First-principles data

Compound, Symmetry, System, Functional, Remark, Result
intermetallic PtPd2, P-3m1, "Pb_Pt, 25% Pb doping", rSCAN, doubtful, DOS within ~0.4 eV of EF 1.097 states/eV per atom
intermetallic TiTaNi4, F-43m, "V_Ti⁰, cell size N_atoms = 24", vdW-DF-C09, -, DOS within ~0.4 eV of EF 1.101 states/eV per atom; net spin magnetization integrated over the cell 0.003 Bohr magnetons; largest local magnetic moment (spin contribution) 0.001 Bohr magnetons
IrCoCu2Al4, Cmm2, "Fe substituting for Co, 1 in 4", vdW-DF-C09, -, DOS within ~0.4 eV of EF 0.131 states/eV per atom
Ti4CN3, P4/mmm, -, DFT (PBE), -, DOS within ~0.4 eV of EF 0.376 states/eV per atom
MgB2Si2, P2_1/c, "V_Mg⁰, cell size N_atoms = 30", DFT (PBEsol), -, DOS within ~0.4 eV of EF 0.301 states/eV per atom
TaWMoP3 (tantalum tungsten molybdenum phosphide), P3m1, "V_W⁰, cell size N_atoms = 24", SCAN, -, DOS within ~0.4 eV of EF 0.368 states/eV per atom
pyrite-type RhTe2, -, "As_Te, substituted fraction x = 1/16", DFT-LDA, -, DOS within ~0.4 eV of EF 0.607 states/eV per atom
CoCuAl2, Cmmm, "Au substituting for Cu (next to 6 Al and 4 Co), 1 in 9", r2SCAN meta-GGA, doubtful, DOS within ~0.4 eV of EF 0.580 states/eV per atom
Fe2AlB2, Cmmm, "neutral Fe-on-Al antisite, 25-atom cell", DFT (PBE), -, DOS within ~0.4 eV of EF 0.511 states/eV per atom; degree of spin polarisation around EF -13.73 %; net spin magnetization integrated over the cell 16.76 Bohr magnetons; largest local magnetic moment (spin contribution) 2.603 Bohr magnetons
Au5Sn, R32, "Cu substituting for Au (next to 9 Au and 3 Sn), 20% Cu", AM05, -, DOS within ~0.4 eV of EF 0.262 states/eV per atom
NiMoP2 (nickel molybdenum phosphide), P6_3/mmc, "Mo_P⁰, cell size N_atoms = 32", r2SCAN meta-GGA, -, DOS within ~0.4 eV of EF 0.343 states/eV per atom
Td-WTe2, -, -, DFT-LDA, -, DOS within ~0.4 eV of EF 0.305 states/eV per atom
TaWSe4 (tantalum tungsten selenide), P-6m2, "V_Ta⁰, cell size N_atoms = 24", PBE+D3(BJ), -, DOS within ~0.4 eV of EF 0.288 states/eV per atom
CoNi4Si10 (cobalt nickel silicide), Immm, "V_Si⁰ (next to 4 Ni), cell size N_atoms = 30", DFT (PBE), -, DOS within ~0.4 eV of EF 0.245 states/eV per atom
CuZnSTe, R3m, "Sb_Zn, 25% Sb doping", DFT (PBEsol), -, DOS within ~0.4 eV of EF 0.404 states/eV per atom
Nb2W3C2N3, P3m1, "Hf_Nb (next to 6 C), 25% Hf doping", DFT (PBE), -, DOS within ~0.4 eV of EF 0.284 states/eV per atom
SnSi4C3Ge2, P3m1, "Ga_Si (site 4 of 4), 8.33% Ga doping", DFT (PBE), -, DOS within ~0.4 eV of EF 0.096 states/eV per atom
CuZnO2 (copper zinc oxide), P-4m2, -, DFT (PBEsol), -, DOS within ~0.4 eV of EF 0.476 states/eV per atom; degree of spin polarisation around EF -83.69 %; largest local magnetic moment (spin contribution) 0.585 Bohr magnetons
Si4CGe3, R3m, -, DFT-LDA, -, DOS within ~0.4 eV of EF 0.065 states/eV per atom
Ge3Sn, P-4m2, "neutral Sn interstitial, 32-atom cell", optB88-vdW, doubtful: a label or description may not fit the structure that was computed, DOS within ~0.4 eV of EF 0.108 states/eV per atom
TaWS4 (tantalum tungsten sulfide), -, atomically thin sheet, RPBE, -, DOS within ~0.4 eV of EF 0.405 states/eV per atom
HfNiSi2, Pmn21, "Pd substituting for Ni, 12.5% Pd", r2SCAN meta-GGA, -, DOS within ~0.4 eV of EF 0.286 states/eV per atom
Sn3PbSi4C5Ge3, Pm, -, DFT (PBEsol), -, "DOS within ~0.4 eV of EF 0.194 states/eV per atom; energy of mixing ΔE_mix (reference states: Sn4Si4C5Ge3 and Pb4Si4C5Ge3, both in space group Pm) -20.60 meV per atom"
HfTiN2 (hafnium titanium nitride), C2/m, "W_Hf, 12.5% W doping", DFT (PBEsol), -, DOS within ~0.4 eV of EF 0.383 states/eV per atom